c-Si (Fd-3m) containing 1.5×10²¹ Be atoms per cm³ on lattice sites (3.12 at.%), periodic charge-neutral doping, pristine r2SCAN lattice constants, SOC not included
functional: r2SCAN
remark: not checked against measurements
calculated band gap of the undoped host: 0.779 eV